DFT results

Crystal & Symmetry & System & Functional & Remark & Result \\
\hline
alpha-quartz SiO2 & P3221 & Sn on Si's site next to a vacancy of O, charge -1, spin 1/2, about C1 symmetry, nucleus: Sn with 3 O at 2.02 to 2.04 Å, part of the defect and with the most spin & DD-PBE0 on HSE06 geometries & - & atomic spin population (Voronoi partitioning) 0.361 electrons \\
H3PO4-assisted hydrolysis of the Si–N bond of Si(OH)2-NH in the Si(OH)2NH(SiH2NH)3 ring (a silicon nitride cluster model) in aqueous solution & - & plus 3 explicit H2O, etchant conc. 1 M, proceeding associatively on a path other than the lowest found & r²SCAN-D4/SMD//B3LYP-D4 & this method missed its lab check; ωB97M-V's Si-N barriers are far below those from measured etch rates & ΔG‡(25 °C, largest rise from reactants or any earlier minimum) 47.6 kJ/mol \\